Computed values

Na$_{2}$Hf$_{3}$Cl$_{8}$ [R3m] by r²SCAN => ρ$_{calc}$ 4.829 g/cm^3, mean nearest-neighbour distance 2.606 angstrom, cell length a 7.052 angstrom, cell parameter along the c axis 20.72 angstrom, avg. NN distance at the Hf site (8 neighbors) 2.683 angstrom
NbMo$_{7}$N$_{8}$ [P3m1] by GGA-PBE => ρ$_{calc}$ 8.902 g/cm^3, mean nearest-neighbour distance 2.164 angstrom, cell length a 5.763 angstrom, cell parameter along the c axis 5.686 angstrom, avg. NN distance at the Nb site (6 neighbors) 2.198 angstrom